Calculated properties

r²SCAN run on Pm6ZnSi2S14 [P3] finished: distance between the nearest silicon and sulfur atoms = 2.09 Å, distance between the nearest zinc and sulfur atoms = 2.53 Å, distance between the nearest promethium and sulfur atoms = 2.80 Å
r²SCAN run on LaTa2O6 [C2/m] finished: distance between the nearest tantalum and oxygen atoms = 1.89 Å, distance between the nearest lanthanum and oxygen atoms = 2.39 Å
r²SCAN run on silver gold germanide (Ag3Au4Ge) [I4/mmm] finished: distance between the nearest silver and gold atoms = 2.88 Å, distance between the nearest gold and germanium atoms = 2.88 Å
r²SCAN run on Ba2SrAu intermetallic [Pnna] finished: distance between the nearest strontium and gold atoms = 3.14 Å, distance between the nearest barium and gold atoms = 3.22 Å
r2SCAN+U run on rubidium strontium neptunium bromide (RbSrNpBr6) [P-31c] finished: distance between the nearest neptunium and bromine atoms = 2.92 Å, distance between the nearest strontium and bromine atoms = 3.05 Å, distance between the nearest rubidium and bromine atoms = 3.46 Å
r²SCAN run on strontium silver silicide (Sr3Ag4Si4) [Immm] finished: shortest Si–Si distance = 2.33 Å, distance between the nearest silver and silicon atoms = 2.53 Å, distance between the nearest strontium and silver atoms = 3.31 Å, distance between the nearest strontium and silicon atoms = 3.35 Å
r2SCAN+rVV10 run on Mg2I3Br [C2/m] finished: distance between the nearest magnesium and bromine atoms = 2.70 Å, distance between the nearest magnesium and iodine atoms = 2.87 Å
r²SCAN run on palladium zinc antimonide (Pd15Zn4Sb) [P4/mmm] finished: distance between the nearest palladium and zinc atoms = 2.71 Å, shortest Pd–Pd distance = 2.72 Å, distance between the nearest palladium and antimony atoms = 2.78 Å
r2SCAN+rVV10 run on lanthanum rhodium selenide (La5RhSe4) [I4/mmm] finished: distance between the nearest lanthanum and rhodium atoms = 2.78 Å, distance between the nearest lanthanum and selenium atoms = 3.05 Å
r2SCAN+rVV10 run on Fr2AcAgCl6 [Fm-3m] finished: distance between the nearest silver and chlorine atoms = 2.70 Å, distance between the nearest actinium and chlorine atoms = 2.84 Å, distance between the nearest francium and chlorine atoms = 3.92 Å
r2SCAN+U run on CoMn2O24P6V3 [P1] finished: distance between the nearest phosphorus and oxygen atoms = 1.48 Å, distance between the nearest vanadium and oxygen atoms = 1.84 Å, distance between the nearest cobalt and oxygen atoms = 1.98 Å, distance between the nearest manganese and oxygen atoms = 2.15 Å
r²SCAN run on yttrium cobalt silicide (Y2CoSi) [Amm2] finished: distance between the nearest cobalt and silicon atoms = 2.46 Å, distance between the nearest yttrium and cobalt atoms = 2.94 Å, distance between the nearest yttrium and silicon atoms = 2.95 Å